## BeCN2 (space group P41212)
GGA-PBE results
calculated VBM–CBM gap: 3.6 eV

## Pb2OsBr6 (space group Fm-3m)
r2SCAN+rVV10 results
magnetic moment per atom: 0.0 μB/atom

## RbKIn2Se4 (space group P4/mcc)
HSE results
calculated VBM–CBM gap: 2.7 eV

## Ge (space group I4/mmm)
r²SCAN results
crystallographic density D_x: 4.98 g cm⁻³
energy relative to competing phases: 102 meV atom⁻¹
energy of cohesion: 3.78 eV/atom
total DOS at the Fermi energy: 0.01 per eV per atom
experiment: Ge (Fd-3m): density 5.36 g/cm³ (298 K), cohesive energy 377 kJ/mol (atomisation enthalpy)

## NaMnF3 (space group P1)
HSE results
maximum atomic magnetic moment μ_max: 4.26 μB
μ_0M_s: 0.58 T
E(lowest non-FM order) − E(FM): -8 meV per magnetic atom

## CoCrN2 (space group P-4m2)
r²SCAN results
calculated VBM–CBM gap: 0.0 eV

## CdI2-type VI2
PBEsol+DMFT at 600 K results
proportion of states on the magnetic ions at that gap's poorer edge: 82 %

## GdCu2I4Br (space group I4/m)
r²SCAN results
magnetic moment per atom: 0.0 μB/atom